Simulation summary

HSE06-D3(BJ)//r²SCAN+rVV10 with a CCSD(T) cluster correction predicts that the etch step (*O)SiF3 + H(g) → *OH + SiF3(g) (H• breaking the last Si-O back bond, from the O side; once the site has reacted with 2 HF) on SiO$_2$(101) (α-cristobalite, 4.9 F/nm²) (simulation cell of 1.63 nm²) (remark: this method missed its lab check on barriers; a lower path may exist; semilocal DFT tends to lower or remove radicals' barriers) has an activation barrier (from the adsorbed state) of 1.89 eV, a transition-state energy (relative to the separated reactants) of 1.88 eV, a reverse barrier (from the adsorbed products) of 1.23 eV and an overall barrier (largest rise from any state to a later one, desorption included) of 1.89 eV. RPBE//r²SCAN+rVV10 gives the etch step (*Ge)GeF3 + HF(g) + H2O(g) → *GeH + GeF4(g) + H2O(g) (HF breaking the last Ge-Ge back bond, with H2O as the proton's relay; once the site has reacted with 2 HF) on Si$_{0.5}$Ge$_{0.5}$(100)(2×1) with one H per dimer atom (surface area of 1.22 nm² per cell) (remark: r2SCAN+rVV10 missed its lab check on barriers; one random arrangement of the alloy) an activation barrier (from the adsorbed state) of 2.38 eV, a transition-state energy (relative to the separated reactants) of 2.07 eV and a reverse barrier (from the adsorbed products) of 0.88 eV. r²SCAN+rVV10 predicts that the etch step Cl2(g) → Cl (held as an anion, near the surface but with no covalent bond to it) + Cl (on its neighbour Si and a further Si), with the surface's Si-Si parted (the first reaction of Cl2 near the Si-Si back bond of (*Si)3SiCl) on Si(111) capped by a monolayer of Cl, one on each topmost Si (surface area of 1.15 nm² per cell) (remark: this method missed its lab check on barriers; another bond may react more easily) has an activation barrier (from the adsorbed state) of 1.64 eV, a transition-state energy (relative to the separated reactants) of 1.50 eV, a reverse barrier of 0.25 eV and an overall barrier (largest rise from any state to a later one) of 1.64 eV. rev-vdW-DF2//r²SCAN+rVV10 gives the reaction Si(nPr)(OMe)3 → Si(nPr)(OMe)2* + OMe* (Si(nPr)(OMe)3 = trimethoxy(propyl)silane) on a-TiO$_2$ with a surface OH coverage of 4.1 per nm² (A = 1.46 nm² per cell) (remark: r2SCAN+rVV10 missed its lab check on barriers; one patch of a glass that a learned potential made) an activation barrier (from the adsorbed state) of 0.31 eV and a transition-state energy (relative to the separated reactants) of -0.85 eV. rev-vdW-DF2//r²SCAN+rVV10 predicts that the reaction CF3C2H4SH → C3H4F3S* + H* (by S-H scission, opening one of the surface's Si-N bonds) on amorphous Si3N4 with 4.3 NH2 and 4.3 NH per nm² (1.16 nm² cell) (remark: r2SCAN+rVV10 missed its lab check on barriers; its edge-sharing tetrahedra may be unusually reactive; one patch of a glass that a learned potential made; the slab has a lower form) has an activation barrier (from the adsorbed state) of 0.66 eV and a transition-state energy (relative to the separated reactants) of -0.06 eV. r²SCAN+rVV10 predicts that the reaction AlMe3 → C3H8Al* + H* (by C-H scission, on the surface's metal atoms; AlMe3 = trimethylaluminium) on bare TiN(100) (1.16 nm² cell) (remark: this method missed its lab check on barriers) has an activation barrier (from the adsorbed state) of 1.90 eV and a transition-state energy (relative to the separated reactants) of -0.26 eV. HSE06-D3(BJ)//r²SCAN+rVV10 predicts that the etch step Cl2(g) → Cl (on 1 Hf and 1 O) + Cl (on 1 Hf) (Cl2 breaking its Cl-Cl bond) on bare monoclinic HfO2(-111) (1.31 nm² cell) (remark: not checked against measurements; a higher saddle may lie on the way; the saddle covers only a later part of the step) has an activation barrier (from the adsorbed state) of 0.13 eV and a transition-state energy (relative to the separated reactants) of -0.53 eV. HSE06-D3(BJ)//r²SCAN+rVV10 predicts that the ligand transfer O* + COCl2 → O-COCl* + Cl*, which hands Cl to a top Al atom (originally bonded to 3 O) on bare alpha-Al$_2$O$_3$(0001) (surface area of 1.37 nm² per cell) (remark: not checked against measurements; the barrier may be largely the molecule's release from another site) has an activation barrier (from the adsorbed state) of 0.83 eV, a transition-state energy (relative to the separated reactants) of -0.21 eV and a reverse barrier of 2.23 eV. r²SCAN+rVV10 gives the reaction [C4H11O3P]* + Ru(PhEt)(Et-chd) → [C4H11O3P]Ru(PhEt)* + Et-chd (Ru(PhEt)(Et-chd) = (1-ethyl-1,4-cyclohexadiene)(ethylbenzene)ruthenium) at a full inhibitor layer of butylphosphonic acid (bound by BuPO3H2 → PC4H10O3* + ½ H2; 5.7 per nm²) on Ru (0001), bare (A = 1.57 nm² per cell) (remark: not checked against measurements; crowded by its periodic images; from a constrained structure, not a true saddle; its electronic state is in doubt; the reference layer relaxed to a lower form) an activation barrier (from the adsorbed state) of 6.99 eV.